When tetrakis(dimethylamido)molybdenum adsorbed on a full inhibitor layer of (dimethylamino)trimethylsilane (bound by SiMe3(NMe2) → SiC5H14N* + ½ H2; 2.0 per nm²) on bare tungsten(110) (surface cell area 1.48 nm²) is calculated with optB88-vdW//r2SCAN+rVV10 (remark: not checked against measurements), the molecular E_ads, negative for exothermic adsorption is -0.81 eV.